DFT results

Compound  System  Method  Remark  Result
freestanding HfO<sub>2</sub> membrane with (101) faces and 8 cation layers, derived from the polar oIII polymorph (Pca2_1)  polar axis c, at +3% biaxial strain, bare  r2SCAN+rVV10  this method missed its lab check; it may have no barrier to the lower form; only metastable  change from the bulk in the spacing between cation layers 7 and 8 (counted from the polarization's positive face) -7.8 %
free-standing (010) slab of nonpolar orthorhombic (Pbcn) Hf<sub>0.5</sub>Zr<sub>0.5</sub>O<sub>2</sub> with 8 cation layers  indexed on a 4.9 × 5.7 × 5.2 Å cell, Hf and Zr in alternate planes, bare  r2SCAN+rVV10  this method missed its lab check  change from the bulk in the spacing between cation layers 7 and 8 (counted from the face with the higher vacuum level) -2.6 %
isolated slab with 16 metal-atom layers built from bulk P42/nmc ZrO<sub>2</sub> in the (100) orientation  indexed on a 3.6 × 3.6 × 5.2 Å cell, bare  r2SCAN+rVV10  this method missed its lab check  change from the bulk in the spacing between cation layers 7 and 8 (counted from the surface, mean of both faces) -3.7 %; change from the bulk in the spacing between cation layers 8 and 9 (counted from the surface, mean of both faces) 3.2 %
free-standing wurtzite (P6_3mc) GaN(11-20) slab with 10 cation layers  with 3 HF taken up on each face per 29 Å² cell  r2SCAN+rVV10  not checked against measurements; some molecules are loosely bound and turn easily; sensitive to the arrangement of H  change from the bulk in the spacing between cation layers 7 and 8 (counted from the face with the higher vacuum level) 3.1 %; change from the bulk in the spacing between cation layers 8 and 9 (counted from the face with the higher vacuum level) -7.0 %; change from the bulk in the spacing between cation layers 9 and 10 (counted from the face with the higher vacuum level) 17.7 %